Computed values

amorphous 3:1:2 indium-gallium-zinc oxide, O atom (bonded to 2 In and 2 Zn at 1.94 to 2.10 Å), defect-free, quenched sample 1 by r²SCAN with semicore states (remark: such values missed their lab check; a learned potential made the glass; the sign means little, as η is near 1) → ¹⁷O quadrupole coupling constant (C_Q) -2.22 MHz
gas-phase dissociation InCl(NEtMe)⁻ → In(NEtMe)⁻ + Cl by ωB97M-V//ωB97X-D3(BJ) (remark: not checked against measurements) → D(0 K) 4.88 eV
beta-Si3N4 in P63/m, Al on Si's site by r²SCAN with HSE06 band edges (remark: such peaks were too low in GaN; this method missed its lab check on levels) → emission peak energy for radiative electron capture in charge state 0 4.32 eV
bare Ru(0001) slab, Cl atom (bonded to Si, and to Ru of the surface; one of 2 alike) of intact adsorbed Si2Cl6, coverage 0.99 per nm² by PBEsol ΔSCF on r²SCAN+rVV10 geometries (remark: its lab check passed, but had no case like this; at best metastable, as a reacted form is lower) → Fermi-referenced Cl 2p3/2 XPS binding energy calibrated to a single measured peak 200.20 eV
amorphous 4:2:3 indium-gallium-zinc oxide, Zn atom (bonded to 5 O; 3.15 Å from the defect) at an O vacancy (charge +2; the missing O was bonded to 1 In, 1 Ga and 1 Zn; nearest metals Zn at 2.0 Å, Ga at 2.5 Å, In at 2.5 Å, Zn at 3.2 Å and Ga at 3.6 Å) by LAK on r²SCAN geometries (remark: such values missed their lab check; a learned potential made the glass) → C_Q(⁶⁷Zn) 8.0 MHz
water-solvated SiF<sub>3</sub>-GeH<sub>3</sub>, before any attack on the bond shown by the dash by ωB97M-V/SMD//B3LYP-D4 → Si(central)–Ge(leaving) Wiberg index 0.94, IAO partial charge of the central Si 1.71 e, IAO charge on the leaving Ge 0.20 e, highest occupied molecular orbital (HOMO) energy -11.028 eV, E(LUMO) (may correspond to a diffuse state) 0.856 eV
copper in No. 225, suspended (110)-oriented film, 0.25 nm in thickness,, 2 atomic layers, 300 K, current along [001] by r2SCAN (remark: not checked against measurements) → G<sub>ball</sub>/W 4.42 G₀/nm, specific ballistic conductance G<sub>b</sub>/A 1.36 ×10¹⁵ S/m², bulk-normalized ballistic conductance per area 1.22, (σ/τ)/(σ/τ)_bulk at equal constant τ 1.20
Pbcn ZrO<sub>2</sub> (011) slab in vacuum (5 cation layers), indexed on a 5.0 × 5.6 × 5.2 Å cell, bare by one-shot HSE06 on r²SCAN+rVV10 orbitals and geometries (remark: not checked against measurements; the Pbcn crystal isn't quite a minimum; it may have no barrier to the lower form; only metastable; the k-mesh can miss a band edge) → E<sub>vac</sub> − E<sub>VBM</sub> averaged over both surfaces 7.39 eV, EA (average of both surfaces) 1.66 eV, calculated band gap E<sub>g</sub> (counting any surface states) 5.73 eV
tantalum-doped β-Ga<sub>2</sub>O<sub>3</sub> (C2/m) at a doping level of 9.5×10²⁰ cm⁻³ (2.5% of the gallium sites), periodic array of neutral dopants, site beside 6 O, at the undoped r2SCAN lattice by r2SCAN (remark: the same calculation in HSE06 missed its lab check) → relative change in optical effective mass due to spin-orbit coupling for the undoped host with rigid bands at the same electron density 0.0 %
lone rhenium adatom on suspended monolayer graphene with a single C vacancy whose 3 bordering atoms are all nitrogen substitutionals by rev-vdW-DF2 on r²SCAN+rVV10 geometries (remark: not checked against measurements; a trap on the path costs more to leave; leaving the opening costs more) → penetration barrier through the sheet from the landing site 2.06 eV
gas-phase abstraction from MoBr<sub>4</sub> by atomic hydrogen to form MoBr<sub>3</sub> and HBr by transition-state theory with Eckart tunneling on ωB97M-V//ωB97X-D3(BJ) (remark: not checked against measurements) → log₁₀ reaction probability per collision (100 °C, high-pressure limit) -3.8, log₁₀ reaction probability per collision (200 °C, high-pressure limit) -3.3, log₁₀ reaction probability per collision (300 °C, high-pressure limit) -3.0, log₁₀ reaction probability per collision (400 °C, high-pressure limit) -2.7
surface reaction CHCNC_ads → CHC_ads + CN_ads at the Al/Ir-terminated (110) surface of IrAl by harmonic transition-state theory on r²SCAN+rVV10//rev-vdW-DF2 (remark: the same calculation in rev-vdW-DF2 missed its lab check on barriers) → log10 of the forward rate coefficient in s⁻¹ at 200 °C 10.6, log10 of the forward rate coefficient in s⁻¹ at 300 °C 11.2, log10 of the forward rate coefficient in s⁻¹ at 400 °C 11.5, log₁₀(k_−1/s⁻¹), reverse step, per site with θ = 1 for each reacting adsorbate, T = 300 °C 6.1